r2SCAN+D3(BJ)-ATM predicts that a chlorine dopant on a sulfur site in BeZnS₂ (No. 115) (1 out of 16) has a theoretical largest energy gap near the Fermi level of 3.109 eV and a theoretical energy of the lowest unoccupied state relative to the highest occupied state of 0.000 eV.
PBEsol+DMFT gives a silicon dopant on an arsenic site in Ni₅GaAs (No. 123) (1 out of 4) a largest paramagnetic-state d-shell local moment at long times of 0.078 μB and a maximum instantaneous local moment of a d shell of 1.003 μB.
PET-OMat-S (machine-learned potential) gives Ti2Te (C2/m) a volume per atom of 20.7 Å3/atom.
DFT-r2SCAN gives the (100) face of Hf₅NbIn₂ (No. 139) (4.3 Å slab) a mean nearest-neighbor separation of 2.937 angstrom, a height difference between the highest and lowest nuclei in the film of 2.827 angstrom and a shortest interatomic distance d_min of 2.835 angstrom.
DFT (LDA) predicts that LaLuCr₂CSi₂ (No. 63) has a N(E) within ~0.4 eV of EF of 0.848 states/eV per atom.
WC predicts that the (100) surface of RhPt8Pd2 (C2/m) (13.6 Å film) has an electron work function of 5.05 eV.
DFT-PBEsol gives the (100) face of Na₂ZnPH (No. 11) (12.0 Å slab) an ionization energy of 2.17 eV.
DFT-PBEsol gives a (100) slab of Fe₅Pt₅Pd₂ (with a thickness of about 12 Å, orientation given in the ordered crystal's own axes) a theoretical energy gap of 0.00 eV.
DFT-r2SCAN gives tetragonal HfO₂ a lattice parameter a of 3.561 angstrom, a c lattice constant of 5.173 angstrom, a mass per unit volume of 10.66 g/cm³, a mean nearest-neighbor separation of 2.051 angstrom and a shortest interatomic distance d_min of 2.051 angstrom. In the lab, HfO2 (tetragonal, P42/nmc) shows a density of 10.1 g/cm³.
rVV10 gives the (001) face of rock-salt PbPo (13.1 Å slab) an E_vac − E_CBM of 3.88 eV.
SevenNet-0 (machine-learned potential) predicts that In₂Al₄AsPSb₄ (No. 8) has a ΔEf of -0.19 eV/atom.
DFT (LDA) predicts that NiCuSb₂ (No. 164) has a ΔEf of -0.10 eV/atom.
DFT-r2SCAN predicts that the (112̄0) face of InSn₃ (No. 187) (8.2 Å slab) has an electron work function of 4.01 eV.
DFT-r2SCAN predicts that Na₃LiH₁₂Si₈O₂₄ (No. 1) has an average electron effective mass of 0.50 m₀.
DFT-PBEsol gives the (110) surface of CoNiCu3 (I4mm) (3.5 Å film) an electron work function of 4.92 eV.
BEEF-vdW gives Mg₅Pd₄Ni (No. 123) a theoretical energy gap of 0.00 eV.